Computed values

According to PBEsol, PdNi3Ge4 (space group Pm, no. 6) (-2.4% biaxial strain in the (010) plane) has a longest distance from Ni to its first shell of neighbours of 2.805 Å and a strain normal to the (010) plane of 3.438 %.

At the PBE level, Co3Ni5B4 (space group Amm2) shows a longest distance from Ni to its first shell of neighbours of 2.714 Å.

According to PBEsol, MnP-type NiSi (space group Pnma) has a longest distance from Ni to its first shell of neighbours of 2.655 Å.

According to PBEsol, FeCoNi2 (space group Pmmm, no. 47) (-3% biaxial strain in the (001) plane) has a longest distance from Ni to its first shell of neighbours of 2.537 Å and a strain normal to the (001) plane of 2.134 %.